Calculated properties

Task: estimate the r2SCAN result for rhombohedral MgIr3Si7 (R-3c).
Answer: maximum ρλ over the transport axes 28.6 ×10⁻¹⁶ Ω m²

Q: What does r2SCAN give for ScPt5Al2 (I4/mmm)?
A: The maximum ρλ over the transport axes is 25.1 ×10⁻¹⁶ Ω m².

Task: estimate the r2SCAN+rVV10 result for monoclinic Cu2Sb2S5 (C2/m).
Answer: maximum ρλ over the transport axes 55.4 ×10⁻¹⁶ Ω m²

Task: estimate the r2SCAN result for orthorhombic NbZn5 (Cmmm).
Answer: maximum ρλ over the transport axes 21.9 ×10⁻¹⁶ Ω m²

Q: What does r2SCAN give for orthorhombic YRh2Sn4 (Pnma)?
A: The maximum ρλ over the transport axes is 117 ×10⁻¹⁶ Ω m².

Q: What does r2SCAN+rVV10 give for monoclinic Ba4PtAg (C2/c)?
A: The maximum ρλ over the transport axes is 39.4 ×10⁻¹⁶ Ω m² and the current spin polarisation P is 18 %.

Task: estimate the r2SCAN result for tetragonal LaYCo4P4 (P4/mmm).
Answer: maximum ρλ over the transport axes 15.0 ×10⁻¹⁶ Ω m² and current spin polarisation P 20 %

Task: estimate the r2SCAN result for tetragonal BaLa2In3 (P4/mmm).
Answer: maximum ρλ over the transport axes 50.9 ×10⁻¹⁶ Ω m²

Q: What does r2SCAN give for tetragonal MgRuSn (P4/nmm)?
A: The maximum ρλ over the transport axes is 75.3 ×10⁻¹⁶ Ω m².

Task: estimate the r2SCAN result for monoclinic IrPd2Bi4 (C2/m).
Answer: maximum ρλ over the transport axes 26.3 ×10⁻¹⁶ Ω m²

Q: What does r2SCAN give for orthorhombic ScHf6Zr (Amm2)?
A: The maximum ρλ over the transport axes is 17.2 ×10⁻¹⁶ Ω m².

Task: estimate the r2SCAN result for rhombohedral Hf2C (R-3m).
Answer: maximum ρλ over the transport axes 15.0 ×10⁻¹⁶ Ω m²